The (310) surface of Ca3GeN (space group Pm-3m) was studied in DFT-r2SCAN, where its workfunction equals 2.3 eV.
Within DFT-r2SCAN, the (112) face of tetragonal Cu2Au5In (space group I4/mmm) is found to have a workfunction of 4.6 eV.
The (301) surface of ScAl7Ti8N16 (space group P-1) was studied in DFT-r2SCAN, where its workfunction equals 2.6 eV.
Within DFT-r2SCAN, the (010) surface of CuRhTe4 (space group P21/c) is found to have a workfunction of 4.7 eV.